Computed values

DFT-HSE06 run on N dangling bond (backed by three Si) with S in place of the N near the interface of Si3N4 on Si(111), z = 5.1 Å into amorphous Si3N4, with z = 0 at interface 1 (remark: one site in one model; not checked against measurements) finished: passivation reaction energy (negative if exothermic) exchanging atoms with orthorhombic S8 and N2 molecules (Fermi level at mid-gap of Si) = 0.87 eV